Computed values

tetragonal Sm2Pd2Cd in P4/mbm
functional: DFT-r2SCAN
CIELAB lightness L*: 75
a* coordinate in CIELAB color space: -1
CIELAB yellow-blue coordinate b*: 2
metric chroma C*_ab: 2

orthorhombic FeNi2 in Cmcm
functional: DFT-r2SCAN
imaginary dielectric function ε_2 (interband only) at 3 eV: 14
imaginary dielectric function ε_2 (interband only) at 5 eV: 6.1

orthorhombic barium cerate (BaCeO3) in Pnma
functional: DFT-r2SCAN
average Ba Bader charge: 1.57 e
average Ce Bader charge: 2.32 e
average O Bader charge: -1.30 e

TiCuSi in Pnma
functional: DFT-r2SCAN
stiffness coefficient c44: 113 GPa
stiffness coefficient c55: 77.3 GPa
stiffness coefficient c66: 98.4 GPa

Zr4FeCoP2 in Pm
functional: DFT-r2SCAN
stiffness coefficient c11: 273 GPa
stiffness coefficient c12: 101 GPa
stiffness coefficient c13: 83.3 GPa
stiffness coefficient c22: 245 GPa
stiffness coefficient c23: 117 GPa
stiffness coefficient c33: 234 GPa

orthorhombic TaW6Mo5 in Immm
functional: DFT-r2SCAN
d_NN(W–Mo): 2.72 Å
d_NN(Ta–W): 2.76 Å

PdCu4Ag in F-43m
functional: DFT-r2SCAN
atomic volume: 13 Å^3/atom

orthorhombic Pd2S3 in Cmcm
functional: r²SCAN+rVV10
effective mass of electrons in the layer plane: 0.72 m0
density of states effective mass for electrons: 2.5 m0
conduction band effective density of states N_c at 300 K: 1e+20 cm^-3
CB1–CB2 separation: 0.00 eV
valence-band hole effective mass: 0.48 m0
m_h* (∥ layers): 0.34 m0

tetragonal HfCu4Si2 in P42/mnm
functional: DFT-HSE06
calculated band gap: 0.0 eV

β-Mn-type Mo3Al2C
functional: DFT-r2SCAN
free-carrier plasma frequency: 2.16 eV
r.m.s. Fermi speed: 2.07 ×10⁵ m/s
electrical resistivity times electron MFP: 23.9 ×10⁻¹⁶ Ω m²

Cd2SnSiAs4 in I-42m
functional: r²SCAN+rVV10
stiffness coefficient c11: 82.9 GPa
stiffness coefficient c12: 52.2 GPa
stiffness coefficient c13: 50.8 GPa
stiffness coefficient c33: 96.7 GPa
stiffness coefficient c44: 35.5 GPa
stiffness coefficient c66: 39.7 GPa

tetragonal Sc3MgPd2 in P4/mmm
functional: DFT-r2SCAN
abs. cross section per particle volume (small sphere in water, 400–700 nm): 29 μm²/μm³
abs. cross section per particle volume (small sphere in water, 700–1350 nm): 7.7 μm²/μm³